Simulation summary

Q: What does r2SCAN+rVV10 give for the reaction O-SiMe2(NMe2)* + HCOOH → O-SiMe2(O2CH)* + HNMe2 (co-reactant's ligand exchange; following O-H* + SiMe2(NMe2)2 → O-SiMe2(NMe2)* + HNMe2; the grafted Si is bonded to one O of the surface) on SiO2(101) surface (α-cristobalite) bearing 4.9 OH/nm² as single silanols (1.63 nm² cell)?
A: The length of the new Si-O bond in the product is 1.73 Å.